{"compound": "•As≡Ga3 dangling bond with an added F, near the interface of HfO2 on GaAs(110)", "system": "1.1 Å into GaAs from interface 2, bottom GaAs (110) face / HfO2", "method": "r2SCAN", "remark": "one site in one model; a lower structure may be missing; the passivant doesn't stay bonded at the defect; the defect moves or rebonds away from this site; its depth differs with its charge; the same calculation in HSE06 missed its lab check", "transition level above valence band of GaAs (-1/-2) [eV]": 0.13}
{"compound": "arsenic vacancy near the interface between Al2O3 and Ga-terminated GaAs(001)", "system": "1.7 Å into the GaAs from interface 1, its upper cation-terminated (001) face against Al2O3", "method": "HSE06", "remark": "one site in one model; the defect moves or rebonds away from this site; includes a wider rearrangement of the stack; a lower state of another sort isn't counted; this method missed its lab check", "transition level above valence band of GaAs (+1/-1) [eV]": 0.91}